First-principles data

an interstitial O2 molecule in amorphous In-Ga-Zn oxide (In:Ga:Zn = 1:4:1)
functional: HSE06 (relaxed in HSE06)
remark: a learned potential made the glass; not checked against measurements; it may sooner change its charge at most sites; a lower hop is often missed; one hop doesn't show how mobile it is
standard deviation over sites beside voids of the lowest single-hop barrier (charge 0, O2 moves to another place): 0.82 eV

interstitially incorporated N$_{2}$ molecule in amorphous indium-zinc oxide (In:Zn molar ratio of 1:5)
functional: HISS
remark: a learned potential made the glass; not checked against measurements; a lower hop is often missed; one hop doesn't show how mobile it is
standard deviation over sites beside voids of the lowest single-hop barrier (charge 0, N2 moves to another place): 0.58 eV